First-principles data

ferroelectric LiNbO3 (R3c), Ag on Nb's site by HSE06 -> closest silver–oxygen distance, charge state -2 2.09 Å, off-centre displacement of the Ag atom at charge -2 0.10 Å, closest silver–oxygen distance, charge state -3 2.10 Å, off-centre displacement of the Ag atom at charge -3 0.07 Å, closest silver–oxygen distance, charge state -4 2.21 Å, off-centre displacement of the Ag atom at charge -4 0.09 Å